{"formula": "HfZr3C4", "sg": "Pm-3m", "case": "(100) surface", "xc": "DFT (r2SCAN)", "remark": "on the HfZrC2 side of (100), N next to Hf, H to C and Hf", "NH3 dissociation barrier relative to the adsorbed molecule at the r2SCAN level [eV]": 0.84, "energy of the NH3 dissociation transition state with the r2SCAN functional [eV]": 0}